Calculated properties

Task: estimate the HSE06 ΔSCF on r2SCAN+rVV10 geometries result for a C atom (in C12H33HfN4; bonded to 2 H, N and C; C-N 1.45 Å, C-C 1.53 Å; one of 3 alike) of reacted Hf(NEtMe)4 (turned into C12H33HfN4 (with H from the slab, on O)) on OH-terminated α-quartz SiO₂(0001) with 9.7 OH nm⁻² as geminal silanols (adsorbate coverage of 0.70 per nm²) (remark: its lab check passed, but had no case like this; other products may be lower).
Answer: carbon 1s ionisation energy referred to the adsorbate-free surface's vacuum level after calibration against a single measured line 290.68 eV

Q: What does r2SCAN ΔSCF on r2SCAN+rVV10 geometries give for a C atom (in C2H6Al; bonded to 3 H and Al; one of 2 alike) of reacted AlMe3 (split into C2H6Al (on O) and CH3 (on Ga)) on a-InGaZnO₄ functionalized with OH at 6.9 groups/nm² (adsorbate coverage of 0.86 per nm²) (remark: its lab check passed, but had no case like this; one small patch, and a learned potential made the glass; the surface is metastable, as it has a lower form; other products may be lower)?
A: The carbon 1s ionisation energy referred to the adsorbate-free surface's vacuum level after calibration against a single measured line is 288.19 eV.

Q: What does PBEsol ΔSCF on r2SCAN+rVV10 geometries give for a C atom (in C2H3O2; bonded to 3 H and C) of reacted acetic acid (split into C2H3O2 (on Hf) and H (on O)) on hydroxylated monoclinic HfO2(001), with 7.6 bridging OH per nm² (coverage 0.95 per nm²) (remark: its lab check passed, but had no case like this; other products may be lower)?
A: The carbon 1s ionisation energy referred to the adsorbate-free surface's vacuum level after calibration against a single measured line is 290.13 eV.

Task: estimate the RPBE ΔSCF on r2SCAN+rVV10 geometries result for a C atom (in C4H10Ga; bonded to 3 H and C; C-C 1.53 Å) of reacted GaEt3 (split into C4H10Ga (on Mo) and C2H5 (on Mo)) on adsorbate-free Mo (110) facet (adsorbate coverage of 0.89 per nm²) (remark: its lab check passed, but had no case like this; other products may be lower; a charge-transfer final state, so the main line may lie higher).
Answer: Fermi-referenced C 1s XPS binding energy calibrated to a single measured peak 284.74 eV

Task: estimate the r2SCAN ΔSCF on r2SCAN+rVV10 geometries result for a C atom (bonded to 2 H, C and Zn; one of 2 alike) of intact adsorbed ZnEt2 on hydroxylated α-Al₂O₃(0001) surface with 15.3 bridging OH groups per nm² (adsorbate coverage of 0.73 per nm²) (remark: its lab check passed, but had no case like this).
Answer: carbon 1s ionisation energy referred to the adsorbate-free surface's vacuum level after calibration against a single measured line 287.88 eV

Task: estimate the RPBE ΔSCF on r2SCAN+rVV10 geometries result for a C atom (in CHO2; bonded to 2 O, and to Ru of the surface) of reacted HCOOH (split into CHO2 (on Ru) and H (on Ru)) on adsorbate-free Ru (0001) facet (adsorbate coverage of 0.99 per nm²) (remark: other products may be lower).
Answer: Fermi-referenced C 1s XPS binding energy calibrated to a single measured peak 286.56 eV

Q: What does HSE06 ΔSCF on r2SCAN+rVV10 geometries give for a C atom (in C3H8N; bonded to 3 H and C) of the adsorbed product of the step Hf(NEtMe)4 → Hf(NEtMe)3* + NEtMe* on clean Si(100)-p(2×2) surface with asymmetric dimers (adsorbate coverage of 0.85 per nm²) (remark: its lab check passed, but had no case like this; the product may have lower forms)?
A: The carbon 1s ionisation energy referred to the adsorbate-free surface's vacuum level after calibration against a single measured line is 289.84 eV.